Simulation summary

SnPbSi2O8 (space group Cmm2) / GGA-PBEsol / direction-averaged hole mass m$_h$ (harmonic mean): 1.605 m_e / VRH shear modulus G: 108.0 GPa / isotropic Young's modulus in the Voigt–Reuss–Hill (VRH) scheme: 276.5 GPa / Poisson's ratio (Voigt–Reuss–Hill average): 0.280 / polycrystalline longitudinal sound velocity: 7.177 km/s / transverse wave speed c$_T$ in a polycrystalline solid: 3.969 km/s